hybrid DFT (HSE06) run on LaY4Ag [P4/mmm], (101) surface, 10.4 Å film finished: computed energy band gap = 0.00 eV
DFT (r2SCAN) run on tetragonal GeS₂ [I4̄2d, no. 122], Ir_Ge, 1 of 10 replaced finished: substitutional energy = 2.22 eV
HISS run on Ga2Al2BAs5 [R3m], (11-20) surface, 7.8 Å film finished: computed energy band gap = 1.84 eV
vdW-DF-C09 run on Sr2Pt2Sn [P-1], Ca substituting for Sr, 1 in 12 finished: DOS near EF (about ±0.4 eV) = 0.481 states/eV per atom
PET-OMat-S (machine-learned potential) run on MgCdS2 [P-4m2] finished: volume per atom = 24.6 Å³/atom
hybrid DFT (HSE06) run on NiAs-type TiSe [P6₃/mmc, no. 194], Zn_Ti, 1 of 18 replaced finished: substitutional energy = 2.28 eV
r²SCAN+SOC run on K2HfTaO6 [Fm-3m], Cs substituting for K, 1 in 8 finished: DOS near EF (about ±0.4 eV) = 0.534 states/eV per atom
DFT (r2SCAN) run on tetragonal BaAg₂Ge₂ [I4/mmm, no. 139], (100)-oriented surface, slab thickness = 4.6 Å finished: specific surface energy = 0.82 J/m²
DFT (r2SCAN) run on monoclinic Na₄GaI₅ [C2/m, no. 12], (100)-oriented surface, slab thickness = 13.1 Å finished: specific surface energy = 0.30 J/m²
hybrid DFT (HSE06) run on rhombohedral Zn₄S₃Te [R3m, no. 160], neutral v_S (site 1 of 3), 32-atom supercell (remark: doubtful) finished: computed max. energy gap near EF = 0.615 eV
DFT (PBEsol) run on CuNiO2 [C2/m] (remark: doubtful: it relaxed to a cell whose proportions differ from the given one's by over 8%) finished: net spin moment = 0.24 μ_B/atom
DFT (r2SCAN) run on tetragonal Ti₅Rh₄Pt [P4/mmm, no. 123], (110)-oriented surface, slab thickness = 4.1 Å finished: average nearest-neighbor distance = 2.593 Å, z_max − z_min of the slab's atomic positions = 2.178 Å, minimum distance between any two atoms = 2.565 Å
DFT (PBEsol) run on monoclinic Cu₂Ge₃O₈ [C2/m, no. 12] (remark: not the ground state) finished: volume per atom = 10.4 Å³/atom
TPSS run on tetragonal Ra₂TeH₂ [I4/mmm, no. 139], (101)-oriented surface, slab thickness = 12.7 Å finished: EA = 0.77 eV
PET-OMat-S (machine-learned potential) run on monoclinic MnCo₃Ni₆ [P2₁/m, no. 11] finished: formation energy = -0.02 eV atom⁻¹
DFT (PBEsol) run on IrRh2Ni2Al5 [P4/mmm], (110) surface, 4.2 Å film finished: specific surface energy = 2.05 J/m²
MACE-MPA-0 (machine-learned potential) run on Sn4Ge10SiC [P1] finished: vL (polycrystal) = 4.293 km/s, transverse elastic wave velocity in the polycrystal = 2.254 km/s, Debye temperature (elastic) = 259.3 K
DFT (PBEsol) run on tetragonal BaNiSnGe₂ [I4mm, no. 107] finished: formation energy = -0.50 eV atom⁻¹
MS1 run on Sn6Ge7Si3 [Pm], neutral Ge-on-Sn antisite (site 3 of 6), 32-atom cell finished: computed energy of the lowest unoccupied state relative to the highest occupied state = 0.000 eV
DFT (PBEsol) run on BeMg2Te2Se [Cm] finished: formation energy = -0.69 eV atom⁻¹
BEEF-vdW run on WPtCu [P4/nmm], (100) surface, 6.9 Å film finished: work function φ = 4.89 eV
HISS+SOC run on rhombohedral CaLa₂P [R3̄m, no. 166] finished: DOS near EF (about ±0.2 eV) = 1.147 states/eV per atom, average Fermi velocity = 2.240 10⁵ m/s
hybrid DFT (HSE06) run on bct Sn [I4/mmm, no. 139], (101)-oriented surface, slab thickness = 7.7 Å finished: computed energy band gap = 0.00 eV [measured: bulk Sn (α (gray tin), Fd-3m): band gap = 0.0 eV (zero-gap)]
DFT (r2SCAN) run on cubic TiNi₄Au [F4̄3m, no. 216], neutral v_Au, supercell size: 24 atoms, reference: pure elements finished: formation enthalpy = 2.51 eV